ωB97X-D3(BJ) run on gaseous FNO⁻, doublet, much stretched, anion of: nitrosyl fluoride finished: Hirshfeld charge on the N atom = -0.15 e, Hirshfeld charge on the O atom = -0.22 e, Hirshfeld charge on the F atom = -0.63 e, Hirshfeld spin population on the N atom = 0.64, Hirshfeld spin population on the O atom = 0.35, Hirshfeld spin population on the F atom = 0.00
ωB97X-D3(BJ) run on gaseous NHF, name: fluorohydridonitrogen finished: Hirshfeld charge on the N atom = -0.07 e, Hirshfeld charge on the H atom = 0.13 e, Hirshfeld charge on the F atom = -0.05 e, Hirshfeld spin population on the N atom = 0.82, Hirshfeld spin population on the H atom = 0.04, Hirshfeld spin population on the F atom = 0.14
ωB97X-D3(BJ) run on gaseous NClBr2⁻, doublet, anion of: dibromochloroamine finished: Hirshfeld charge on the N atom = -0.16 e, Hirshfeld charge on the Cl atom = -0.09 e, least positive Hirshfeld charge on one Br atom = -0.64 e, most positive Hirshfeld charge on one Br atom = -0.10 e, Hirshfeld spin population on the N atom = 0.58, Hirshfeld spin population on the Cl atom = 0.08
ωB97X-D3(BJ) run on gaseous HNO⁻, doublet, anion of: nitroxyl finished: Hirshfeld charge on the N atom = -0.48 e, Hirshfeld charge on the O atom = -0.51 e, Hirshfeld charge on the H atom = -0.01 e, Hirshfeld spin population on the N atom = 0.55, Hirshfeld spin population on the O atom = 0.42, Hirshfeld spin population on the H atom = 0.03